First-principles data

At the HSE06 level, the Mg_{Ga}–Fe_{Ga} pair in GaN (charge -1, spin 5/2, about Cs symmetry, nucleus: Ga with 4 N at 1.91 to 1.96 Å, 3.16 Å from the atom with the most spin, mean of 2 alike) (remark: the isotropic part lacks core polarization) shows a ⁶⁹Ga A-tensor eigenvalue of least magnitude of 6.81 MHz, an intermediate-magnitude principal value of the ⁶⁹Ga hyperfine tensor of 7.52 MHz and a gallium-69 hyperfine parameter along the principal axis of strongest coupling of 11.2 MHz.